Calculated properties

SrPbCa2Zn2S6 (space group Amm2) by SevenNet-0 (machine-learned potential) → highest Γ-point phonon frequency of the simulation cell 283.3 cm-1
CuCoNiS4 (space group Imma), neutral nickel-on-sulfur antisite (next to 1 Co, 1 Cu and 2 Ni), 28-atom host supercell, chemical potentials taken from the elemental phases by LDA (remark: doubtful: it includes the strain energy of another functional's geometry) → E_f 2.59 eV
tristrontium silicate (space group P4/ncc), substitutional bismuth on the strontium site (6-fold site), 1 in every 12 substituted by r2SCAN → energy of substitution 5.91 eV
CoNi2Cu2 (space group P-3m1) by PBEsol → magnetic moment per atom 0.55 μB per atom
W2NCl8 (space group P-1), O substituting for N, 1 in 4 by HSE12s → N(E) within ~0.4 eV of EF 0.243 states/eV per atom
SrNi2Zn3 (space group P6/mmm), substitutional silver on the nickel site, 1 in every 12 substituted by LDA (remark: doubtful: it includes the strain energy of another functional's geometry) → energy of substitution 0.32 eV
Sc3FeGa3Sn2 (space group P-62m), neutral gallium-on-scandium antisite, supercell of 27 atoms by r2SCAN+rVV10 → N(E) within ~0.4 eV of EF 0.327 states/eV per atom
Rb2TeO2F4 (space group I4/m), substitutional cesium on the rubidium site, 1 in every 8 substituted by r2SCAN → energy of substitution -0.02 eV
Ba2Ag4InSn3 (space group C222), substitutional cadmium on the tin site (5-fold site), 1 in every 9 substituted by SevenNet-l3i5 (machine-learned potential) → energy of substitution 0.43 eV
YAuCuSi2 (space group I-4m2) by r2SCAN+SOC (remark: doubtful: it includes the strain energy of another functional's geometry) → ΔHf -0.65 eV atom⁻¹
In2Al5As6Sb (space group Cm), neutral As vacancy (site 1 of 6), 42-atom cell, from the pure elements by MACE-MPA-0 (machine-learned potential) → E_f 3.54 eV
EuCrO3, (001)-oriented film, approx. thickness 8 Å, S instead of the outermost O by PBEsol → average nearest-neighbor distance 2.034 Å, vertical height h between the lowest and highest atoms 8.596 Å, minimum distance d_min from a substitution site to any atom in the rest of the slab 2.201 Å
(11-20)-oriented CsKZn2As2 surface (space group P-3m1), 4.2 Å thick film by HSE06 → computed direct gap Eg,dir 1.834 eV
ordered Ta0.25Nb0.75S2 (space group Immm) by MS1 (remark: doubtful: it includes the strain energy of another functional's geometry) → E_mix (ref. NbS2 and TaS2, both P42/mnm) -2.633 meV per atom
Zn8AgSe9 (space group Cm), intermediate pair configuration by rMS-RPBEl (remark: doubtful: it includes the strain energy of another functional's geometry) → energy change ΔE on forming the pair from isolated defects -0.056 eV
TiMo2Al8 (space group Cm), neutral missing aluminum atom (site 8 of 8), 33-atom host supercell, chemical potentials taken from the elemental phases by r2SCAN → E_f 2.09 eV
MgMn2SnO6 (space group R3), substitutional chlorine on the oxygen site (site 1 of 2), 1 in every 24 substituted by r2SCAN → lattice parameter a 5.228 Å, lattice constant c 14.22 Å, average bond length at the dopant site (4 nearest neighbors) 2.383 Å, relative variation of the volume per atom 4.088 %
(100)-oriented Nb2TiMoC4 surface (space group I-4m2), 8.8 Å thick film by HISS → N(E) within ~0.2 eV of EF 0.350 states/eV per atom
Hf6TiC5N2 (space group Cm), neutral missing nitrogen atom (next to 6 Hf), supercell of 42 atoms by r2SCAN+SOC → N(E) within ~0.4 eV of EF 0.188 states/eV per atom
(110)-oriented HfAuCuIn surface (space group F-43m), 9.2 Å thick film by HSE06 → work function φ 4.61 eV
(010)-oriented MgHg2Se3 surface (space group Imm2), 12.9 Å thick film by BEEF-vdW → ionization energy 5.98 eV
Hf2TaS2Se4 (space group P3m1) by mBEEF → N(E) within ~0.4 eV of EF 0.262 states/eV per atom
KMg2Zn2Bi3 (space group R-3m) by PET-OMat-S (machine-learned potential) → elastic constant C44 8.37 GPa, highest Γ-point phonon frequency of the simulation cell 271.8 cm-1, polycrystalline Poisson's ratio ν (Hill average) 0.272, longitudinal wave velocity of the polycrystalline aggregate 2.658 km s⁻¹, aggregate shear-wave velocity VS 1.486 km s⁻¹, Debye temperature from elastic constants 156.1 K
La2RuAgC (space group P4/mmm) by SCAN+rVV10 → N(E) within ~0.4 eV of EF 0.481 states/eV per atom
MgGa8 (space group I4/mmm) by r2SCAN → ΔHf 0.07 eV atom⁻¹
Co3Se4O10Cl2 (space group C2/m) by r2SCAN+rVV10 → largest single-site spin moment (m_max) 2.638 μ_B
Rb2PdO2 (space group Immm), (010) surface, 9.2 Å film by HSE12s → computed direct gap Eg,dir 1.740 eV
TiPdPb (space group F-43m), neutral titanium-on-palladium antisite, supercell of 24 atoms by PBEsol (remark: doubtful: the moment doesn't fit the electron count, so bands are partly filled on this k-mesh) → total spin magnetic moment of the cell 3.432 μ_B, largest single-site spin moment (m_max) 1.028 μ_B
Ta5Nb5C2N3 (space group P3m1), substitutional tungsten on the tantalum site (site 1 of 5), x_W = 20% by PBEsol → N(E) within ~0.4 eV of EF 0.387 states/eV per atom
(11-20)-oriented Y4InSnC2 surface (space group P-6m2), 5.4 Å thick film by HSE06 → computed E_gap 0.00 eV
HfV3O8 (space group Cm), neutral missing vanadium atom (site 2 of 3), supercell of 36 atoms by r2SCAN+D3(BJ) → N(E) within ~0.4 eV of EF 0.078 states/eV per atom, degree of spin polarisation around EF 75.60 %, total spin magnetic moment of the cell 4 μ_B, largest single-site spin moment (m_max) 0.852 μ_B
LaRuGe3 (space group I4mm) by N12 → N(E) within ~0.4 eV of EF 0.426 states/eV per atom